Computed values

(10-12) Ti3GaN2 surface (P63/mmc) by r2SCAN meta-GGA => surface formation energy 1.97 J m⁻²
PbYBiZrO6 (P4bm), (001) surface by r2SCAN+rVV10 (remark: may be polar) => surface formation energy 0.42 J m⁻²
Bi3Pb4 (P63/m) by r2SCAN, intrinsic part, bands filled at 300 K => spin-Hall conductivity (SHC) at the r²SCAN level 775 ħ/e S/cm, r2SCAN spin Hall conductivity with spin polarization parallel to the spin current 108 ħ/e S/cm
Al6Yb2SrBa6O18 (Pnnm) by r2SCAN meta-GGA => cutoff MFP giving half of the total lattice thermal conductivity at 600 K by the BTE with the r2SCAN meta-GGA 4.4 nm, Γ_4ph/Γ_total of heat-carrying phonons at 600 K (r2SCAN, BTE) 19.0 %